Calculated properties

trigonal Te (P3221), -1.5% uniaxial strain along [1-100]
functional: PET-OMat-S+D3(BJ) (machine-learned potential)
lowest optical phonon at the zone centre (negative if imaginary): 80.20 cm⁻¹

tetragonal tungstia (P4/ncc, #130), at 2 gigapascals
functional: PET-OMat-S (machine-learned potential)
lowest optical phonon at the zone centre (negative if imaginary): -26.07 cm⁻¹